Simulation summary

## KBiOCl2 (Cmcm)
r²SCAN results
density: 2.69 g/cm³
energy above competing phases: 363 meV/atom
cohesive energy: 3.10 eV/atom

## hexagonal magnesium gallium boride Mg2GaB2 (P6_3/mmc)
r²SCAN results
density: 3.51 g/cm³
energy above competing phases: 42 meV/atom
cohesive energy: 3.86 eV/atom
states at Fermi level: 0.28 per eV per atom

## TiNi2Si2 (I4/mmm)
r²SCAN results
density: 5.78 g/cm³
cohesive energy: 5.31 eV/atom
states at Fermi level: 0.708 per eV per atom

## tetragonal cobalt palladium arsenide CoPdAs (P4/nmm)
r²SCAN results
density: 9.71 g/cm³
energy above competing phases: -20 meV/atom
cohesive energy: 4.18 eV/atom
states at Fermi level: 0.19 per eV per atom